First-principles data

- Ta5W4Zn in P4/mmm, #123, (101) face, t_film = 6.3 Å: HSE06 hybrid DFT (remark: doubtful: it includes the strain energy of another functional's geometry) surface energy 3.6 J/m2
- As2Mg2Sr in P-3m1, #164, (11-20) face, t_film = 4.4 Å: vdW-DF-cx (remark: doubtful: it includes the strain energy of another functional's geometry) surface energy 0.9 J/m2
- FeNiPt2 in I-4m2, #119, (100) face, t_film = 5.6 Å: EAM (force field) surface energy 2.5 J/m2
- CrMn3V4 in P4/mmm, #123, (110) face, t_film = 4.0 Å: SevenNet-0 (machine-learned potential) surface energy 2.8 J/m2
- AlCo3Mn2 in Cmmm, #65, (010) face, t_film = 17.8 Å: HSE06 hybrid DFT (remark: doubtful: it includes the strain energy of another functional's geometry) surface energy 1.4 J/m2
- Br3CsZn in C2/m, #12, (001) face, t_film = 17.4 Å: PET-MAD-S 1.6 (machine-learned potential) surface energy 0.1 J/m2
- In2Ga2BAs5 in R3m, (11-20) surface, 8.0 Å film: DFT (PBEsol) surface energy 0.4 J/m2
- HgTl in Pm-3m, #221, (110) face, t_film = 13.3 Å: PET-OMat-S (machine-learned potential) surface energy 0.2 J/m2
- Ag2Al2La in P4/nmm, #129, (100) face, t_film = 11.0 Å: HSEsol (remark: doubtful: it includes the strain energy of another functional's geometry) surface energy 1.3 J/m2
- BaPtZn3 in Cmc21, (010) surface, 12.0 Å film: HSE06 hybrid DFT (remark: doubtful: it includes the strain energy of another functional's geometry) surface energy 0.5 J/m2
- AsCrPd in P-62m, #189, (10-10) face, t_film = 5.6 Å: r2SCAN meta-GGA surface energy 1.1 J/m2
- Ni4Pt5 in I4/mmm, #139, (110) face, t_film = 17.0 Å: PET-OMat-S (machine-learned potential) surface energy 2.0 J/m2
- PtB (platinum monoboride) in I4/mmm, #139, (100) face, t_film = 5.7 Å: TM (remark: doubtful: it includes the strain energy of another functional's geometry) surface energy 2.3 J/m2
- AlCa2Sr in P4mm, #99, (110) face, t_film = 10.9 Å: r2SCAN meta-GGA surface energy 0.5 J/m2
- Ga6La2Ni in Fm-3m, #225, (311) face, t_film = 10.6 Å: SOGGA (remark: doubtful: it includes the strain energy of another functional's geometry) surface energy 1.3 J/m2
- La3PSe2 in C2/m, #12, (010) face, t_film = 6.4 Å: r2SCAN+SOC (remark: doubtful: it includes the strain energy of another functional's geometry) surface energy 1.2 J/m2